Simulation summary

Q: What does DFT-r2SCAN give for the Y-Pt-Ga compound YPt4Ga6 in P-6m2?
A: The net magnetic moment μ is 0.0 Bohr magnetons per atom.

Q: What does DFT-r2SCAN give for the magnesium zirconium oxide MgZr2O5 in Cmcm?
A: The formation energy from the elements is -3.5 eV/atom.

Task: estimate the r²SCAN+rVV10 result for Nb5Co in Cmmm.
Answer: width of the energy window where the principal components of Re ε differ in sign 0.00 eV, chroma C* 4, CIELAB L* 84, red–green coordinate a* 0.00, CIELAB b* 4 and smallest principal value of ħω_p 5.47 eV

Task: estimate the linear response in r²SCAN result for LiSc2O3 in Cmmm.
Answer: EPC constant λ 0.46

Q: What does DFT-r2SCAN give for a (20-21)-oriented surface of titanium aluminum nitride Ti2AlN in P63/mmc?
A: The γ_surf is 2.0 J m⁻².

Task: estimate the r²SCAN+rVV10 result for Ag2HgGeSe4 in I-42m.
Answer: atomic volume 26 Å3/atom

Q: What does r²SCAN+D4 give for α-gallium germanium telluride?
A: The bulk modulus is 31 GPa.

Task: estimate the derived from AMSET without the carriers' screening of phonons (r²SCAN's bands fitted to HSE06's, with spin-orbit coupling), and from the phonons' Boltzmann equation (r²SCAN+rVV10) result for Ag2In2SiSe6 in Cc.
Answer: peak n-type ZT at 600 K with the lattice thermal conductivity scaled from 300 K 0.5